DFT results

When S on Sn's site in 2H-SnS2 (space group P-3m1) (in the growth that favours it most) is calculated with r2SCAN+rVV10 with HSE06 band edges (remark: further charges may be stable), the E_form at the VBM (q = +2) is 2.16 eV, the E_form at the VBM (q = +1) is 1.47 eV and the E_form at the VBM (q = 0) is 1.77 eV.
When a randomly substituted solid solution of LaTi₀.₇₅Pd₀.₂₅O₃ (space group #62) is calculated with hybrid DFT (HSE06) (remark: The cell didn't keep the structure that is given, since its atoms moved up to 1.2 Å from their sites, so its values are those of a distorted form), the computed VBM–CBM gap is 1.58 eV.
We ran hybrid DFT (HSE06) on the (101̄0) trigonal yttrium oxysulphide surface (a half-occupied layer of S termination above YO, from the bulk band edges) and found that its E_vac − E_CBM is 2.50 eV.
We ran r2SCAN+rVV10 on the (100) CuIn₂AsTe₂ surface (space group #119) (CuIn₂AsTe₂ termination above CuIn₂AsTe₂) and found that its height of occupied surface states above the valence-band maximum (VBM) is 0.34 eV and its isotropic part of the surface stress tensor (positive for tension) is 0.4 N/m.
When the (110) Ag₂CdGeTeSe₃ surface (space group #8) (a half-occupied layer of Se termination above Ag and Se, from the bulk band edges) is calculated with hybrid DFT (HSE06), the ionization energy is 6.08 eV.
When chromium on the cadmium site (Cr_Cd) in CaCdSn₂Se₄ (space group #10) (growth conditions giving the lowest defect formation energy) is calculated with r2SCAN+rVV10 with HSE06 band edges (remark: further charges may be stable), the E_form at the VBM (q = +2) is 0.62 eV and the E_form at the VBM (q = +1) is 0.12 eV.
We ran DD-RSH-CAM on chlorine on the sulfur site (Cl_S) in Ba₂TiS₄ (space group #11) (reduced coordinates (0.63, 0.25, 0.95), position 2e) (remark: further charges may be stable) and found that its (0/1+) defect level above the top of the valence band is 2.46 eV and its (0/1+) defect level below the bottom of the conduction band is 1.55 eV.
We ran hybrid DFT (HSE06) on the neodymium vacancy (V_Nd) in neodymium oxychloride (space group #129) (remark: further charges may be stable; 4f levels left out) and found that its (1+/3+) defect level above the top of the valence band is 0.78 eV, its (1+/3+) defect level below the bottom of the conduction band is 5.28 eV, its (1-/1+) defect level above the top of the valence band is 1.57 eV, its (1-/1+) defect level below the bottom of the conduction band is 4.49 eV, its (3-/1-) defect level above the top of the valence band is 2.00 eV and its (3-/1-) defect level below the bottom of the conduction band is 4.07 eV.
When the (101̄1) SrAs₂O₆ surface (space group #193) (O termination above O and As, from the bulk band edges) is calculated with hybrid DFT (HSE06), the E_vac − E_CBM is 3.46 eV.
We ran r2SCAN+rVV10 on a learned potential's paths on Cd migration by the vacancy mechanism in Hg2CdS3 (space group Cc) (charge: 2, path: the easiest) and found that its Em is 0.71 eV.
When Cu migration by the interstitial mechanism in SnO (tetragonal, charge +1) is calculated with CCSD(T) embedded in RPA+ (remark: this method missed its lab check), the Em in the (0 0 1) plane is 0.65 eV.
We ran DFT (r2SCAN) on a randomly substituted solid solution of CuAl₀.₁₂₅In₀.₈₇₅Se₂ (space group #122) and found that its cell volume per atom is 24.2 Å³ per atom.